Simulation summary

compound & space group & case & functional & remark & result \\
\hline
La$_2$H$_5$(110) slab & I4$_1$/amd, No. 141 & 9.7 Å thick film & DFT (r2SCAN) & doubtful: it includes the strain energy of another functional's geometry & γ$_{surf}$ 0.87 J/m^2 \\
HgZn$_3$S$_3$Se & P3m1, No. 156 & substitutional Au impurity at the Zn site (AuZn) (site 6 of 6), on 1 of 18 sublattice sites & DFT (PBEsol) & doubtful & total spin magnetic moment of the cell 0.287 μ_B; maximum site-projected spin moment 0.063 μ_B \\
Sb$_3$Te$_2$(10-11) slab & R-3m, No. 166 & 10.9 Å thick film & SCAN+rVV10 & doubtful: it includes the strain energy of another functional's geometry & γ$_{surf}$ 0.44 J/m^2 \\
WTiMo2Se7S & No. 1 & close pair & TM & doubtful: it includes the strain energy of another functional's geometry & E$_{int}$ of the pair (< 0 for attraction) 0.022 eV \\
W$_5$MoAlNi & Pmm2, No. 25 & - & hybrid DFT (HSE06) & - & formation energy 0.07 eV/atom \\
Ge5Si3C2 & Imm2 & (100) surface, 5.4 Å film & DFT (r2SCAN) & doubtful: the cells may differ in a second way, such as a distortion that only some of them made, so their differences needn't come from the stated change & WF 4.83 eV \\
beta-GaSe & P6$_3$/mmc, No. 194 & substitutional Na impurity at the Se site (NaSe), on 1 of 16 sublattice sites & RS-DDH & - & computed energy separation between the highest filled and lowest empty states 0.000 eV \\
MnRhPtAl & F-43m & - & HLE17 & - & near-Fermi-level density of states (DOS, window half-width ≈ 0.2 eV) 0.392 states/eV per atom; Fermi-surface average of v$_F$ 5.655 10⁵ m/s; near-E$_F$ spin polarization -2.16 %; maximum site-projected spin moment 4.150 μ_B \\
In$_6$Al$_2$N$_5$P$_3$ & Cm, No. 8 & - & TASK & - & near-Fermi-level density of states (DOS, window half-width ≈ 0.4 eV) 0.019 states/eV per atom \\
Zn3Al2Te6 & R3 & - & hybrid DFT (HSE06) & doubtful: it includes the strain energy of another functional's geometry & formation energy -0.59 eV/atom \\
Ta7Cr6 & R-3m & - & DFT (r2SCAN) & - & a 4.934 Å; c 28.01 Å; theoretical density 13.32 g/cc; mean NN distance 2.592 Å; shortest interatomic distance d$_{min}$ 2.411 Å \\
TaIr & Pmma & Cr substituting for Ir (site 1 of 2), 1 in 12 & DFT (r2SCAN) & - & a 13.69 Å; b-axis lattice constant 2.903 Å; c 4.786 Å; avg. dopant–NN distance (12 neighbors) 2.843 Å; relative variation of the volume per atom -0.058 % \\
A15 Nb3Si & Pm-3n & Mg substituting for Nb, 1 in 24 & DFT (PBEsol) & - & near-Fermi-level density of states (DOS, window half-width ≈ 0.4 eV) 0.902 states/eV per atom \\
Ga$_5$PAs$_2$Sb$_2$ & P1, No. 1 & neutral antisite P on the Ga sublattice (PGa) (site 2 of 5), supercell size: 30 atoms & EV93 & - & computed maximum bandgap in the neighbourhood of the Fermi energy 0.415 eV; computed energy separation between the highest filled and lowest empty states 0.415 eV \\
Sn$_2$Si$_5$C$_6$Ge & R3m, No. 160 & - & optB86b-vdW & doubtful: it includes the strain energy of another functional's geometry & formation energy 0.31 eV/atom \\
CaH$_4$SeO$_6$ & C2/c, No. 15 & neutral vacancy on the H sublattice (VH) (site 1 of 2), supercell size: 24 atoms & GAM & doubtful & computed maximum bandgap in the neighbourhood of the Fermi energy 2.769 eV \\
Nb$_2$CuZn$_3$ & P6$_3$/mmc, No. 194 & neutral vacancy on the Nb sublattice (VNb), supercell size: 36 atoms & DFT (r2SCAN) & - & average outward movement of the atoms coordinating the defect site -0.003 Å; maximum atomic displacement in the host lattice 0.067 Å \\
Hf$_2$NiAl$_3$ & R-3m, No. 166 & - & DFT (PBEsol) & - & near-Fermi-level density of states (DOS, window half-width ≈ 0.4 eV) 0.807 states/eV per atom \\
ZnTe & R-3m, No. 166 & neutral vacancy on the Zn sublattice (VZn), tellurium-rich, 28 atoms/cell & r2SCAN+D3(BJ) & - & energy of formation 1.06 eV \\
Si2CGe & Pmc21 & neutral Si vacancy (site 3 of 4), 32-atom cell, from the pure elements & DFT (LDA) & doubtful: it includes the strain energy of another functional's geometry & energy of formation 1.45 eV \\
Sc2HfIr9 & P4/mmm & - & optB88-vdW & - & near-Fermi-level density of states (DOS, window half-width ≈ 0.4 eV) 0.887 states/eV per atom \\
L10 AuCu & P4/mmm, No. 123 & substitutional Cr impurity at the Au site (CrAu), on 1 of 16 sublattice sites & hybrid DFT (HSE06) & doubtful & total spin magnetic moment of the cell 4.538 μ_B \\
La$_2$CuAl$_6$Si$_4$ & R-3m, No. 166 & substitutional Ca impurity at the La site (CaLa), on 1 of 8 sublattice sites & DFT (r2SCAN) & - & substitution energy E$_{sub}$ 0.54 eV \\
BaPd2Ga & R-3m & - & hybrid DFT (HSE06) & doubtful: it includes the strain energy of another functional's geometry & formation energy -0.82 eV/atom \\